First-principles data

- tetragonal CuSiP$_{2}$ (space group I-42d, No. 122): PET-OMat-S (machine-learned potential) elastic tensor component C$_{44}$ 23.04 GPa
- tetragonal Hg$_{2}$MgS$_{2}$Se (space group I-4m2, No. 119): PBE+D3(BJ) volume 25.7 Å3/atom